1. Cs3RbOI2 (Immm): DSH calculated lowest direct band-gap energy E_dir 3.827 eV